First-principles data

DFT (PBE) predicts that CdHgSTe (11-20) in #156 (8.9 Å thick film) has a surface energy of 0.08 J/m². DFT (PBEsol) gives Te8Se (100) in #5 (11.1 Å thick film) a surface energy of 0.20 J/m².